First-principles data

r2SCAN gives tetragonal MnFeCo₄GaSi [P4/mmm, No. 123] a density of 8.30 g/cm³, an energy above competing phases of 10 meV/atom, a cohesive energy of 4.63 eV/atom and a states at Fermi level of 0.26 per eV per atom.